Cu Σ5(310) GB + S_i (site 1, ×2 cell) by PET-MAD (a learned potential) → segregation energy per defect -0.516 eV, boundary energy 0.745 J/m², excess volume 0.566 Å